First-principles data

crystal, case, method, remark, maximum zone-center phonon frequency (no LO-TO splitting) [cm⁻¹]
WSe2, "freestanding sheet, +1% biaxial strain in its plane", SevenNet-l3i5 (machine-learned potential), without LO-TO splitting, 290